Within PBEsol with spin–orbit coupling, CuLa₂Sb₄ (space group P4̄m2) is found to have a Tc (μ* = 0.10) of 0.16 K and a Tc (μ* = 0.16) of 0.00 K.